Relaxed structures from a DFT study of interstitial H near the interface of amorphous Al2O3 on SnO(001)

They can include metastable forms and reference structures, such as a clean host or a free molecule. Learned potentials proposed many of the starting structures, and made any amorphous part.

A periodic cell (Al50HO123Sn48, charge -1), relaxed in r2SCAN+rVV10:
222
Lattice="10.7281 0 0 0 10.7281 0 0 0 28.4067" pbc="T T T"
Sn 1.726 2.008 1.733
Sn 7.061 2.026 1.684
Sn 4.49 4.63 1.684
Sn 9.917 4.756 1.662
Sn 7.139 7.437 1.66
Sn 9.705 10.143 1.677
Sn 1.815 7.415 1.862
Sn 4.296 10.001 1.894
O 8.506 3.431 2.737
O 5.65 0.636 2.834
O 3.199 5.995 2.848
O 5.883 6 2.775
O 8.569 6.119 2.78
O 0.355 8.789 2.803
O 0.293 0.729 2.878
O 8.321 0.765 2.917
O 3.142 3.308 2.898
O 5.821 3.319 2.945
O 0.451 3.412 2.918
O 0.535 6.101 2.92
O 5.722 8.676 2.885
O 8.408 8.804 2.89
O 2.956 0.633 2.981
O 3.036 8.656 3.142
Sn 9.743 2.091 4.008
Sn 7.21 4.725 3.953
Sn 9.794 7.439 3.998
Sn 7.06 10.094 4.037
Sn 4.42 1.999 4.069
Sn 1.825 4.674 4.052
Sn 4.513 7.278 4.071
Sn 1.601 10.086 4.106
Sn 1.743 1.892 6.524
Sn 7.107 2.013 6.519
Sn 4.514 4.584 6.52
Sn 9.876 4.669 6.517
Sn 1.794 7.258 6.533
Sn 7.162 7.382 6.521
Sn 4.387 9.941 6.53
Sn 9.745 10.023 6.531
O 5.715 0.62 7.57
O 3.146 3.192 7.618
O 8.508 3.378 7.644
O 5.872 5.984 7.602
O 8.554 6.062 7.61
O 0.385 8.625 7.591
O 3.025 0.505 7.673
O 0.356 0.581 7.676
O 8.397 0.695 7.664
O 0.455 3.265 7.661
O 0.513 5.942 7.717
O 3.185 5.874 7.654
O 3.088 8.55 7.726
O 5.759 8.667 7.691
O 8.437 8.737 7.743
O 5.827 3.307 7.76
Sn 4.43 1.893 8.818
Sn 9.795 1.974 8.815
Sn 1.832 4.558 8.816
Sn 7.193 4.69 8.815
Sn 4.484 7.25 8.826
Sn 9.84 7.334 8.826
Sn 1.707 9.924 8.827
Sn 7.066 10.065 8.826
Sn 1.781 1.673 11.299
Sn 7.082 1.958 11.341
Sn 4.598 4.456 11.323
Sn 9.89 4.513 11.278
Sn 1.888 7.125 11.306
Sn 9.663 10.037 11.33
Sn 7.101 7.374 11.367
Sn 4.468 9.876 11.424
O 5.61 0.72 12.243
O 8.496 0.78 12.319
O 3.206 2.995 12.342
O 8.576 6.075 12.316
O 0.425 8.453 12.3
O 0.496 3.09 12.387
O 3.216 5.681 12.426
O 5.896 5.952 12.406
O 3.013 0.316 12.542
O 0.373 0.417 12.464
O 8.546 3.421 12.515
O 0.543 5.773 12.473
O 3.087 8.359 12.597
O 5.861 3.31 12.69
O 5.765 8.628 12.7
O 8.552 8.736 12.713
Sn 9.897 7.224 13.382
Sn 1.903 4.322 13.513
Sn 9.771 1.882 13.609
Sn 1.675 9.778 13.643
Sn 4.49 1.786 13.651
Sn 7.226 4.687 13.684
Sn 4.454 7.081 13.729
Sn 7.113 9.414 14.173
H 7.28 7.66 14.751
O 10.482 4.559 15.63
Al 10.408 6.515 15.871
O 1.523 6.244 16.055
O 3.119 8.78 16.449
Al 1.389 4.512 16.503
O 0.122 8.181 16.69
O 8.963 6.054 16.939
Al 1.898 7.7 16.945
O 2.615 3.501 17.082
Al 9.546 4.382 17.11
O 8.911 0.044 17.328
O 0.588 1.612 17.332
O 8.649 2.967 17.595
Al 9.893 9.288 17.648
Al 3.887 9.785 17.599
O 5.819 4.034 17.688
Al 2.21 2.009 17.831
O 3.407 0.701 17.922
Al 9.717 1.524 17.886
O 8.331 8.542 17.991
O 5.673 9.405 17.994
O 0.302 4.69 18.062
Al 7.353 10.214 18.188
Al 6.978 2.974 18.383
Al 8.376 6.844 18.39
O 4.394 6.675 18.506
O 6.72 1.232 18.713
O 1.751 7.093 18.659
O 6.78 6.634 18.945
Al 5.751 5.143 19.029
Al 5.554 7.901 18.986
O 3.084 9.309 19.128
O 0.001 9.432 19.223
Al 0.511 5.902 19.361
O 9.602 1.242 19.613
O 9.473 6.183 19.603
O 2.215 1.939 19.702
Al 3.243 6.154 19.696
Al 3.03 0.274 19.831
O 7.1 4.075 19.818
Al 1.594 8.572 19.936
O 7.693 10.118 19.983
O 1.899 5.012 20.215
O 4.578 5.139 20.448
Al 6.44 0.779 20.479
Al 9.552 10.085 20.457
O 4.576 0.58 20.672
O 5.693 8.396 20.719
Al 2.107 3.305 20.824
O 0.556 7.277 20.789
O 3.005 7.347 21.047
Al 9.995 2.031 21.086
O 1.896 9.995 21.102
O 8.954 8.473 21.323
O 6.255 2.295 21.442
Al 9.431 6.685 21.372
Al 7.239 9.003 21.544
O 0.586 3.056 21.622
Al 7.257 3.886 21.584
O 10.067 0.406 21.846
O 8.858 3.15 21.847
O 3.57 3.164 21.825
O 7.877 5.804 21.912
Al 4.464 7.919 21.921
Al 4.633 1.789 21.984
Al 1.495 6.424 22.084
O 6.866 10.677 22.121
Al 4.349 4.841 22.237
O 10.589 5.587 22.371
O 4.995 6.491 22.748
Al 2.1 9.479 22.758
Al 10.117 3.906 22.946
O 2.637 5.283 22.917
O 6.024 4.319 23.028
O 3.862 9.21 22.979
O 6.921 8.233 23.111
Al 6.739 6.34 23.158
O 1.497 7.843 23.244
Al 7.397 0.599 23.633
Al 10.51 0.572 23.557
O 4.395 1.07 23.576
O 1.371 10.611 23.863
O 10.498 2.29 23.952
O 7.299 2.258 24.141
O 8.961 10.669 24.145
O 9.122 4.394 24.363
Al 4.672 9.967 24.376
Al 2.662 4.814 24.647
Al 5.872 3.343 24.691
O 4.004 3.663 24.669
O 6.423 10.387 24.839
O 7.154 6.616 24.865
Al 6.94 8.429 24.916
Al 1.452 7.437 24.951
Al 3.742 1.818 25.117
O 1.079 4.288 25.218
O 5.142 8.39 25.266
Al 8.396 2.971 25.444
O 2.893 6.427 25.426
O 10.675 6.711 25.479
Al 0.494 2.53 25.598
O 2.103 1.825 25.721
Al 10.093 5.016 25.722
O 3.611 10.602 25.657
O 1.436 8.899 25.833
Al 1.694 10.716 25.838
O 5.305 2.024 25.906
O 6.99 4.011 25.918
Al 9.105 10.584 25.935
O 10.701 0.578 25.998
O 8.475 8.848 26.041
Al 4.325 7.195 26.313
Al 6.33 0.729 26.443
O 8.033 1.174 26.436
Al 7.07 5.694 26.367
O 9.859 3.311 26.472
Al 9.595 7.539 26.691
O 8.775 5.96 26.877
O 5.547 6.203 27.004
O 3.433 8.226 27.449
Al 3.894 9.982 27.431
Al 1.607 8.668 27.629
O 5.545 10.479 27.598
O 2.135 10.391 27.71
O 10.677 8.143 27.901

A periodic cell (Al50HO123Sn48, charge +1), relaxed in r2SCAN+rVV10:
222
Lattice="10.7281 0 0 0 10.7281 0 0 0 28.4067" pbc="T T T"
Sn 9.992 4.784 1.638
Sn 7.17 7.426 1.637
Sn 7.119 2.015 1.658
Sn 1.785 2.076 1.717
Sn 4.559 4.677 1.663
Sn 9.727 10.161 1.663
Sn 1.836 7.493 1.865
Sn 4.302 10.047 1.87
O 8.588 3.415 2.68
O 5.679 0.64 2.83
O 0.331 0.789 2.828
O 5.941 6.007 2.815
O 3.253 6.084 2.8
O 8.626 6.103 2.765
O 5.725 8.685 2.827
O 0.36 8.85 2.834
O 8.355 0.753 2.932
O 5.904 3.32 2.913
O 3.222 3.392 2.892
O 0.532 3.47 2.931
O 0.586 6.16 2.925
O 8.415 8.784 2.866
O 2.993 0.719 2.985
O 3.04 8.736 3.156
Sn 7.288 4.71 3.925
Sn 4.479 2.045 4.045
Sn 9.797 2.118 3.975
Sn 1.898 4.746 4.031
Sn 4.55 7.325 4.043
Sn 9.819 7.456 3.983
Sn 7.074 10.083 4.006
Sn 1.624 10.165 4.092
Sn 1.809 2.01 6.512
Sn 7.174 1.981 6.506
Sn 4.614 4.658 6.508
Sn 9.975 4.688 6.498
Sn 7.23 7.348 6.504
Sn 1.865 7.374 6.509
Sn 4.425 10.022 6.512
Sn 9.783 10.049 6.511
O 5.754 0.623 7.636
O 0.393 0.671 7.631
O 3.239 3.331 7.628
O 8.606 3.33 7.594
O 3.286 6.015 7.623
O 8.648 6.015 7.64
O 0.433 8.719 7.616
O 5.803 8.674 7.615
O 3.07 0.651 7.689
O 8.432 0.653 7.718
O 5.923 3.308 7.734
O 0.551 3.354 7.729
O 0.609 6.036 7.694
O 5.971 5.99 7.694
O 3.125 8.691 7.75
O 8.487 8.69 7.725
Sn 4.497 1.974 8.8
Sn 9.857 1.999 8.795
Sn 1.935 4.683 8.795
Sn 7.306 4.657 8.796
Sn 4.555 7.337 8.798
Sn 9.916 7.358 8.799
Sn 1.744 10.044 8.798
Sn 7.108 10.021 8.805
Sn 1.837 1.923 11.24
Sn 1.96 7.3 11.244
Sn 7.197 1.922 11.34
Sn 10.026 4.542 11.285
Sn 4.719 4.594 11.272
Sn 7.274 7.298 11.321
Sn 4.457 10.004 11.29
Sn 9.78 9.998 11.295
O 3.317 3.253 12.291
O 0.384 0.587 12.374
O 8.656 3.24 12.422
O 8.747 5.922 12.436
O 3.394 5.964 12.365
O 0.459 8.619 12.363
O 5.855 8.652 12.399
O 8.421 0.542 12.528
O 3.066 0.604 12.458
O 5.753 0.595 12.471
O 0.621 3.251 12.521
O 0.712 5.949 12.455
O 6.061 5.975 12.548
O 3.159 8.641 12.504
O 5.973 3.285 12.583
O 8.539 8.575 12.633
Sn 10.013 7.253 13.427
Sn 2.058 4.559 13.535
Sn 4.487 1.943 13.627
Sn 9.918 1.924 13.643
Sn 4.604 7.289 13.55
Sn 1.748 10.012 13.579
Sn 7.364 4.583 13.668
Sn 7.105 9.981 13.654
O 10.668 4.671 15.633
H 3.839 8.383 15.659
Al 10.619 6.637 15.981
O 1.727 6.323 16.248
O 3.288 8.834 16.338
Al 1.48 4.596 16.637
O 0.305 8.258 16.779
O 9.052 6.094 16.907
Al 9.602 4.394 17.025
O 2.682 3.553 17.18
O 8.944 0.011 17.316
O 0.629 1.609 17.275
Al 2.196 7.695 17.277
O 8.699 2.956 17.485
Al 3.955 9.913 17.602
O 5.867 3.925 17.655
Al 9.909 9.253 17.673
Al 2.225 2.032 17.828
O 3.487 0.793 17.885
Al 9.762 1.506 17.855
O 8.307 8.502 17.954
O 5.649 9.396 17.978
O 0.28 4.652 18.1
Al 7.379 10.18 18.165
Al 7.061 2.88 18.318
Al 8.299 6.798 18.341
O 3.989 7.035 18.325
O 6.723 1.167 18.653
O 6.611 6.538 18.712
O 1.572 7.032 18.797
O 2.717 9.355 18.812
Al 5.452 7.848 18.898
Al 5.843 4.939 19.05
O 10.622 9.387 19.298
Al 0.386 5.826 19.445
O 9.558 1.271 19.572
Al 3.139 6.175 19.649
O 9.348 6.153 19.609
O 2.128 1.887 19.681
Al 2.896 0.233 19.819
O 7.154 3.973 19.802
Al 1.437 8.526 19.971
O 7.646 10.069 19.963
O 1.845 4.982 20.238
O 4.548 5.208 20.273
Al 6.381 0.722 20.427
Al 9.449 10.005 20.507
O 4.496 0.503 20.596
O 5.623 8.319 20.632
Al 2.041 3.267 20.805
O 0.428 7.238 20.868
O 2.933 7.363 21
Al 9.956 1.981 21.075
O 1.906 9.929 21.07
O 8.845 8.417 21.35
O 6.189 2.237 21.372
Al 9.34 6.636 21.403
Al 7.135 8.947 21.528
O 0.547 2.997 21.626
Al 7.225 3.799 21.601
O 3.568 3.148 21.699
O 10.022 0.351 21.825
Al 4.571 1.726 21.93
O 8.816 3.078 21.854
O 7.791 5.743 21.888
Al 4.409 7.881 21.884
Al 1.408 6.359 22.109
O 6.772 10.626 22.081
Al 4.289 4.801 22.16
O 10.51 5.508 22.366
O 4.921 6.427 22.662
Al 2.06 9.417 22.753
O 2.588 5.223 22.875
O 3.82 9.163 22.947
Al 10.065 3.831 22.964
O 5.947 4.262 22.969
Al 6.649 6.273 23.133
O 6.779 8.173 23.075
O 1.46 7.783 23.248
O 4.309 1.03 23.521
Al 7.316 0.545 23.6
Al 10.442 0.507 23.56
O 1.313 10.554 23.826
O 10.423 2.227 23.934
O 7.22 2.209 24.093
O 8.876 10.6 24.099
O 9.04 4.336 24.348
Al 4.607 9.904 24.361
O 3.933 3.6 24.624
Al 2.6 4.759 24.616
Al 5.791 3.281 24.662
O 7.075 6.555 24.829
O 6.348 10.331 24.805
Al 6.858 8.367 24.896
Al 1.389 7.382 24.961
Al 3.665 1.76 25.079
O 1 4.236 25.151
O 5.065 8.332 25.247
Al 8.32 2.912 25.424
O 2.83 6.363 25.411
O 10.606 6.658 25.466
Al 0.425 2.482 25.573
O 3.541 10.555 25.622
O 2.029 1.772 25.695
Al 10.014 4.965 25.705
O 1.37 8.851 25.824
Al 1.625 10.664 25.82
O 10.623 0.509 25.934
O 5.229 1.962 25.865
O 6.909 3.953 25.885
Al 9.024 10.52 25.894
O 8.396 8.787 26.01
Al 6.997 5.637 26.341
Al 4.254 7.144 26.309
Al 6.259 0.677 26.413
O 7.962 1.125 26.385
O 9.793 3.257 26.45
Al 9.522 7.485 26.679
O 8.7 5.905 26.852
O 5.486 6.158 26.988
O 3.366 8.186 27.436
Al 3.825 9.94 27.404
Al 1.535 8.632 27.628
O 5.482 10.422 27.564
O 2.069 10.357 27.686
O 10.605 8.097 27.887

A periodic cell (Al50HO123Sn48, charge +1), relaxed in r2SCAN+rVV10:
222
Lattice="10.7281 0 0 0 10.7281 0 0 0 28.4067" pbc="T T T"
Sn 7.063 1.93 1.687
Sn 1.726 2 1.72
Sn 4.506 4.585 1.68
Sn 9.921 4.696 1.654
Sn 7.134 7.337 1.658
Sn 9.679 10.088 1.668
Sn 1.81 7.406 1.84
Sn 4.281 9.962 1.886
O 8.518 3.331 2.712
O 0.282 0.71 2.839
O 5.893 5.916 2.82
O 3.208 5.99 2.814
O 8.577 6.018 2.803
O 5.698 8.594 2.845
O 0.335 8.769 2.804
O 5.638 0.552 2.867
O 5.831 3.232 2.935
O 3.154 3.303 2.904
O 0.46 3.393 2.939
O 0.544 6.085 2.902
O 8.39 8.705 2.877
O 2.945 0.628 2.971
O 8.307 0.669 2.954
O 3.016 8.65 3.146
Sn 9.745 2.033 3.995
Sn 7.225 4.625 3.952
Sn 1.836 4.667 4.033
Sn 9.796 7.379 3.983
Sn 7.041 9.992 4.03
Sn 4.412 1.955 4.062
Sn 4.503 7.234 4.053
Sn 1.583 10.073 4.082
Sn 1.74 1.899 6.521
Sn 7.099 1.874 6.514
Sn 4.533 4.537 6.518
Sn 9.896 4.591 6.505
Sn 7.161 7.243 6.512
Sn 1.797 7.264 6.516
Sn 4.357 9.902 6.522
Sn 9.718 9.951 6.515
O 5.686 0.506 7.636
O 0.326 0.57 7.642
O 3.161 3.208 7.65
O 8.526 3.233 7.6
O 3.207 5.892 7.633
O 0.367 8.616 7.614
O 5.737 8.555 7.629
O 3.001 0.527 7.692
O 8.363 0.555 7.724
O 5.842 3.189 7.744
O 0.471 3.253 7.722
O 0.532 5.935 7.7
O 5.894 5.872 7.684
O 8.57 5.918 7.656
O 8.422 8.595 7.725
O 3.06 8.571 7.764
Sn 4.424 1.849 8.814
Sn 9.783 1.898 8.797
Sn 7.222 4.549 8.801
Sn 1.853 4.57 8.805
Sn 4.483 7.213 8.807
Sn 9.845 7.26 8.805
Sn 1.675 9.929 8.808
Sn 7.039 9.914 8.812
Sn 9.928 4.422 11.246
Sn 1.76 1.767 11.258
Sn 4.615 4.453 11.297
Sn 1.902 7.163 11.282
Sn 7.124 7.176 11.29
Sn 9.696 9.908 11.276
Sn 7.095 1.791 11.352
Sn 4.353 9.829 11.359
O 3.223 3.089 12.342
O 0.36 8.509 12.331
O 0.291 0.481 12.375
O 8.564 3.135 12.401
O 0.604 5.826 12.442
O 3.278 5.791 12.414
O 8.631 5.822 12.36
O 2.973 0.439 12.511
O 5.666 0.439 12.5
O 8.328 0.434 12.547
O 0.523 3.135 12.479
O 5.959 5.809 12.495
O 5.755 8.503 12.458
O 5.875 3.127 12.606
O 3.06 8.472 12.616
O 8.428 8.483 12.577
Sn 9.883 7.148 13.339
Sn 1.941 4.408 13.527
Sn 9.825 1.822 13.633
Sn 7.27 4.474 13.641
Sn 7.025 9.838 13.65
Sn 1.64 9.866 13.627
Sn 4.404 1.793 13.663
Sn 4.506 7.118 13.674
O 10.471 4.578 15.616
Al 10.401 6.526 15.844
O 1.513 6.256 16.015
O 3.066 8.806 16.378
Al 1.377 4.536 16.514
O 0.122 8.194 16.651
O 8.932 6.101 16.902
Al 1.884 7.69 16.917
H 5.891 8.901 16.919
O 2.662 3.628 17.141
Al 9.522 4.425 17.092
O 9.025 0.107 17.304
O 0.654 1.742 17.296
Al 3.711 9.868 17.52
O 8.674 2.984 17.583
Al 9.944 9.312 17.626
O 5.851 4.034 17.654
Al 2.262 2.117 17.847
O 5.672 9.333 17.771
O 3.432 0.784 17.87
Al 9.807 1.596 17.892
O 8.326 8.614 17.931
O 0.274 4.747 18.043
Al 7.533 10.334 18.208
Al 7.011 2.986 18.362
O 4.354 6.711 18.439
Al 8.374 6.903 18.365
O 1.748 7.129 18.63
O 6.743 1.224 18.676
O 6.761 6.672 18.881
Al 5.779 5.13 19.004
Al 5.495 7.87 19.024
O 3.125 9.361 19.09
O 0.031 9.444 19.205
Al 0.505 5.942 19.355
O 9.653 1.272 19.604
O 9.464 6.253 19.575
O 2.243 1.97 19.699
Al 3.242 6.156 19.66
O 7.127 4.098 19.789
Al 3.038 0.312 19.86
Al 1.642 8.57 19.935
O 7.732 10.149 19.972
O 1.902 5.032 20.175
O 4.598 5.178 20.399
Al 6.463 0.809 20.487
Al 9.612 10.092 20.479
O 4.603 0.612 20.647
O 5.692 8.477 20.674
Al 2.119 3.342 20.825
O 0.572 7.296 20.769
O 3.028 7.403 20.977
Al 10.019 2.05 21.099
O 1.927 10.016 21.072
O 8.972 8.501 21.315
O 6.272 2.333 21.406
Al 9.426 6.707 21.365
O 0.605 3.085 21.619
Al 7.277 3.92 21.572
Al 7.263 9.038 21.55
O 10.099 0.423 21.849
O 3.601 3.204 21.788
O 8.874 3.181 21.821
O 7.871 5.839 21.876
Al 4.469 7.967 21.905
Al 4.654 1.828 21.975
Al 1.484 6.449 22.083
O 6.884 10.712 22.102
Al 4.365 4.874 22.209
O 10.584 5.613 22.343
O 5.002 6.526 22.691
Al 2.107 9.516 22.749
Al 10.123 3.932 22.945
O 2.647 5.315 22.872
O 6.034 4.361 22.999
O 3.869 9.253 22.953
Al 6.737 6.355 23.143
O 6.905 8.257 23.085
O 1.508 7.875 23.216
Al 7.39 0.63 23.633
Al 10.509 0.592 23.587
O 4.4 1.104 23.552
O 1.388 10.652 23.837
O 10.481 2.319 23.927
O 7.293 2.295 24.112
O 8.945 10.68 24.121
O 9.107 4.43 24.337
Al 4.668 9.994 24.372
O 4.007 3.695 24.63
Al 2.663 4.846 24.614
Al 5.869 3.374 24.683
O 7.147 6.642 24.843
O 6.414 10.413 24.825
Al 1.449 7.47 24.934
Al 6.931 8.453 24.905
Al 3.739 1.848 25.1
O 1.067 4.324 25.148
O 5.131 8.413 25.238
Al 8.393 3 25.427
O 2.89 6.455 25.392
O 10.668 6.747 25.448
Al 0.495 2.575 25.566
O 3.608 10.64 25.641
O 2.098 1.864 25.701
Al 10.079 5.055 25.697
Al 1.696 0.023 25.824
O 1.434 8.935 25.805
O 10.692 0.6 25.928
O 5.301 2.057 25.888
O 6.989 4.04 25.902
Al 9.092 10.604 25.917
O 8.461 8.871 26.024
Al 4.316 7.223 26.296
Al 6.322 0.764 26.441
O 8.029 1.206 26.406
O 9.863 3.347 26.443
Al 7.065 5.724 26.353
Al 9.589 7.568 26.67
O 8.774 5.988 26.851
O 5.54 6.232 26.98
O 3.421 8.257 27.425
Al 3.885 10.012 27.423
Al 1.6 8.7 27.605
O 5.536 10.506 27.585
O 2.124 10.425 27.688
O 10.674 8.176 27.875

A periodic cell (Al50HO123Sn48, charge -1), relaxed in r2SCAN+rVV10:
222
Lattice="10.7281 0 0 0 10.7281 0 0 0 28.4067" pbc="T T T"
Sn 7.082 1.924 1.716
Sn 1.751 1.964 1.745
Sn 4.521 4.563 1.717
Sn 9.936 4.688 1.686
Sn 7.144 7.337 1.694
Sn 9.707 10.069 1.691
Sn 1.834 7.366 1.864
Sn 4.315 9.928 1.899
O 8.537 3.336 2.758
O 5.905 5.905 2.847
O 8.588 6.022 2.834
O 0.359 8.743 2.827
O 5.667 0.541 2.89
O 0.307 0.685 2.876
O 3.171 3.263 2.94
O 3.224 5.943 2.871
O 0.555 6.058 2.948
O 5.727 8.577 2.914
O 8.414 8.71 2.915
O 2.97 0.591 3
O 8.333 0.673 2.984
O 5.848 3.223 2.979
O 0.48 3.368 2.958
O 3.035 8.608 3.186
Sn 9.769 2.019 4.025
Sn 7.238 4.622 3.988
Sn 9.814 7.372 4.016
Sn 4.433 1.924 4.093
Sn 1.849 4.633 4.071
Sn 4.513 7.214 4.1
Sn 1.611 10.04 4.111
Sn 7.067 9.994 4.068
Sn 9.893 4.595 6.543
Sn 1.762 1.884 6.556
Sn 7.121 1.882 6.558
Sn 4.535 4.525 6.559
Sn 1.777 7.25 6.555
Sn 7.143 7.25 6.555
Sn 4.368 9.891 6.563
Sn 9.725 9.955 6.558
O 8.544 3.246 7.648
O 3.026 0.507 7.725
O 5.71 0.506 7.655
O 0.349 0.566 7.675
O 0.49 3.248 7.733
O 3.177 3.188 7.689
O 0.51 5.929 7.746
O 3.186 5.872 7.651
O 5.875 5.873 7.721
O 8.552 5.931 7.673
O 0.354 8.608 7.657
O 5.723 8.552 7.692
O 8.388 0.568 7.764
O 5.86 3.189 7.782
O 3.046 8.555 7.78
O 8.407 8.61 7.751
Sn 9.807 1.904 8.843
Sn 1.849 4.558 8.843
Sn 4.445 1.838 8.86
Sn 7.221 4.56 8.852
Sn 4.457 7.202 8.853
Sn 9.821 7.263 8.851
Sn 1.683 9.92 8.852
Sn 7.046 9.924 8.864
Sn 1.795 1.765 11.303
Sn 4.621 4.45 11.332
Sn 9.903 4.457 11.3
Sn 1.826 7.177 11.279
Sn 9.68 9.929 11.344
Sn 7.122 1.806 11.419
Sn 7.048 7.201 11.412
Sn 4.361 9.819 11.437
O 3.195 5.775 12.292
O 0.329 0.496 12.403
O 3.263 3.075 12.372
O 8.566 5.856 12.41
O 0.294 8.532 12.384
O 5.697 0.456 12.519
O 0.552 3.156 12.468
O 8.591 3.169 12.467
O 0.528 5.856 12.46
O 3.006 0.43 12.564
O 8.372 0.472 12.6
O 5.892 5.799 12.586
O 2.973 8.476 12.585
O 5.682 8.503 12.623
O 8.374 8.508 12.625
O 5.909 3.131 12.653
Sn 9.832 7.168 13.413
Sn 1.942 4.446 13.531
Sn 4.43 1.801 13.722
Sn 9.864 1.851 13.682
Sn 7.25 4.492 13.726
Sn 1.639 9.86 13.674
Sn 4.372 7.09 13.76
Sn 7.024 9.875 13.765
O 10.512 4.58 15.636
Al 10.434 6.563 15.926
H 6.041 7.317 16.025
O 1.533 6.289 16.066
O 3.219 8.762 16.445
Al 1.391 4.568 16.559
O 0.152 8.245 16.665
O 9.002 6.081 16.947
O 2.606 3.488 16.975
Al 1.94 7.744 16.967
Al 9.556 4.397 17.12
O 8.887 0.044 17.312
O 0.578 1.62 17.284
O 8.641 2.978 17.557
Al 5.573 7.524 17.551
Al 3.907 9.849 17.611
O 5.764 3.929 17.677
Al 9.883 9.308 17.655
Al 2.207 2.024 17.784
O 5.667 9.372 17.781
O 3.45 0.775 17.858
Al 9.706 1.524 17.86
O 8.336 8.533 17.988
O 0.312 4.727 18.08
O 4.257 6.511 18.172
Al 7.312 10.157 18.203
Al 6.968 2.938 18.385
Al 8.348 6.844 18.408
O 6.68 6.579 18.599
O 6.69 1.201 18.697
O 1.724 7.161 18.654
Al 5.724 5.112 18.964
O 2.956 9.423 19.053
O 10.712 9.476 19.223
Al 0.514 5.96 19.384
O 9.615 1.315 19.585
O 9.459 6.216 19.617
Al 3.288 6.266 19.604
O 2.208 1.996 19.654
Al 3.01 0.332 19.837
O 7.113 4.119 19.774
Al 1.575 8.64 19.935
O 7.74 10.167 19.974
O 1.937 5.088 20.184
O 4.604 5.266 20.386
Al 6.441 0.764 20.479
Al 9.542 10.122 20.462
O 4.558 0.636 20.664
Al 2.127 3.374 20.778
O 0.557 7.323 20.782
O 5.78 8.502 20.798
O 3.02 7.427 20.983
Al 10.009 2.095 21.053
O 1.896 10.053 21.112
O 8.989 8.525 21.336
O 6.283 2.328 21.39
Al 9.447 6.746 21.389
O 0.61 3.113 21.592
Al 7.268 3.932 21.553
Al 7.247 9.034 21.552
O 10.076 0.474 21.822
O 3.606 3.249 21.758
O 8.879 3.213 21.827
Al 4.519 7.997 21.823
O 7.894 5.854 21.912
Al 4.657 1.865 21.952
O 6.91 0.007 22.125
Al 1.536 6.476 22.05
Al 4.385 4.937 22.181
O 10.622 5.638 22.364
O 5.027 6.571 22.727
Al 2.133 9.522 22.757
Al 10.14 3.96 22.924
O 2.675 5.346 22.892
O 6.017 4.341 22.985
O 3.88 9.24 22.977
Al 6.769 6.454 23.144
O 1.515 7.887 23.225
O 7.064 8.301 23.176
Al 10.533 0.629 23.517
O 4.421 1.141 23.549
Al 7.434 0.645 23.63
O 10.532 2.341 23.938
O 1.381 10.656 23.859
O 7.334 2.308 24.133
O 9.003 0.004 24.156
Al 4.712 10.01 24.339
O 9.152 4.445 24.353
Al 2.693 4.868 24.616
Al 5.894 3.394 24.656
O 4.024 3.713 24.665
O 6.45 10.447 24.847
O 7.15 6.65 24.881
Al 1.479 7.484 24.928
Al 6.988 8.476 24.946
Al 3.769 1.878 25.089
O 1.111 4.341 25.206
O 5.183 8.452 25.294
Al 8.421 3.031 25.428
O 2.923 6.478 25.411
O 10.707 6.762 25.486
Al 0.523 2.58 25.585
O 3.633 10.641 25.619
O 2.133 1.872 25.706
Al 10.127 5.065 25.705
Al 1.713 0.043 25.804
O 1.451 8.949 25.816
O 5.326 2.075 25.89
O 7.007 4.056 25.908
Al 9.139 10.65 25.939
O 0.006 0.639 26.037
O 8.518 8.905 26.074
Al 4.358 7.229 26.301
Al 6.347 0.782 26.432
Al 7.087 5.734 26.372
O 8.053 1.224 26.451
O 9.887 3.365 26.462
Al 9.634 7.584 26.699
O 8.8 6.012 26.885
O 5.569 6.246 27.035
O 3.452 8.262 27.439
Al 3.923 10.015 27.355
Al 1.641 8.72 27.593
O 5.544 10.559 27.612
O 2.183 10.433 27.701
O 0.005 8.169 27.922
